First-principles data

With PBE+D3, we obtain for Sn4S5Se3 (Cm) (remark: doubtful: it includes the strain energy of another functional's geometry) a formation energy from the elements of -0.42 eV/atom.
Calculations on Sc2Ge2S5 (P-3m1) with DFT (LDA) (remark: doubtful: it includes the strain energy of another functional's geometry) yield a formation energy from the elements of -1.25 eV/atom.
With DFT-PBEsol, we obtain for LaIrSi3 (I4mm) (remark: doubtful: it includes the strain energy of another functional's geometry) a formation energy from the elements of -0.91 eV/atom.
Calculations on Cd2MgSe3 (I-4m2) with DFT (r2SCAN) (remark: doubtful: it includes the strain energy of another functional's geometry) yield a formation energy from the elements of -0.99 eV/atom.
Calculations on ScGaF6 (R-3) with PET-MAD-S 1.6 (machine-learned potential) yield a formation energy from the elements of -3.60 eV/atom.
With PET-MAD-S 1.6 (machine-learned potential), we obtain for Y2ScInN4 (Cm) a formation energy from the elements of -1.52 eV/atom.
With DFT-PBEsol, we obtain for PdNiGeSi (P2_1/m) a formation energy from the elements of -0.51 eV/atom.
With DFT-PBEsol, we obtain for TiMoSi2 (Pmn2_1) (remark: doubtful: it includes the strain energy of another functional's geometry) a formation energy from the elements of -0.58 eV/atom.